Computed values

## [Pb(CH2N5)(OH)(H2O)3] species in an aqueous medium, roughly square pyramidal, singlet, ligand bound by 1 ring N; ligand, in any protonation state: 5-aminotetrazolate
B3LYP-D4/C-PCM with no outer waters results
d(O–H) of the most positively charged hydrogen: 0.970 Å
zero point energy E_ZP: 355.5 kJ mol⁻¹
coordination number of lead: 5

## Hf(HPO4)2(OH)(H2O)2⁻ (aq), pentagonal bipyramidal, singlet, ligand bound by 4 phosphoryl O, protonated at phosphoryl O ×2; ligand, in any protonation state: phosphate
B3LYP-D4/C-PCM with no outer waters results
d(O–H) of the most positively charged hydrogen: 0.972 Å
zero point energy E_ZP: 304.2 kJ mol⁻¹
coordination number of hafnium: 7

## [Ir(C3H2O4)(H2O)4]⁺ cation in water, octahedral, singlet, ligand bound by 2 carboxyl O; ligand, in any protonation state: malonate
B3LYP-D4/C-PCM with no outer waters results
d(O–H) of the most positively charged hydrogen: 0.975 Å
zero point energy E_ZP: 418.4 kJ mol⁻¹
coordination number of iridium: 6

## aqueous [Nb(C6H4O2)(C6H5O2)(OH)2(H2O)], distorted octahedral, singlet, ligand bound by 3 phenolic O, protonated at phenolic O; ligand, in any protonation state: catecholate
B3LYP-D4/C-PCM with no outer waters results
d(O–H) of the most positively charged hydrogen: 0.971 Å
zero point energy E_ZP: 622.4 kJ mol⁻¹
coordination number of niobium: 6

## TeOCl(OH)2(H2O)⁻ (aq), distorted square-based pyramidal, singlet spin state
B3LYP-D4/C-PCM with no outer waters results
d(O–H) of the most positively charged hydrogen: 0.971 Å
zero point energy E_ZP: 137.1 kJ mol⁻¹
coordination number of tellurium: 5

## [Zn(C6H8N3O2)(H2O)3]⁺ cation in water, octahedral, singlet, ligand bound by 1 amine N, 1 carboxyl O and 1 ring N, protonated at ring N; ligand, in any protonation state: L-histidinate
B3LYP-D4/C-PCM with no outer waters results
d(O–H) of the most positively charged hydrogen: 0.971 Å
zero point energy E_ZP: 589.1 kJ mol⁻¹
coordination number of zinc: 6

## [Zr(C6H5O7)(H2O)5]⁺ cation in water, square antiprismatic, singlet, ligand bound by 1 alcohol O and 2 carboxyl O, protonated at carboxyl O; ligand, in any protonation state: citrate
B3LYP-D4/C-PCM with no outer waters results
d(O–H) of the most positively charged hydrogen: 0.971 Å
zero point energy E_ZP: 637.4 kJ mol⁻¹
coordination number of zirconium: 8

## [PtCl2(OH)2]2- in aqueous media, square-planar configuration, multiplicity 1
B3LYP-D4/C-PCM with no outer waters results
d(O–H) of the most positively charged hydrogen: 0.969 Å
zero point energy E_ZP: 73.2 kJ mol⁻¹
coordination number of platinum: 4